crystal & space group & case & functional & remark & change in fault energy per 1% of sites, estimated for a dilute random solid solution [mJ/m²] \\
\hline
Cu & #225 & La_Cu at the (111) extrinsic stacking fault & DFT-r2SCAN & this method missed its lab check & -9.5 \\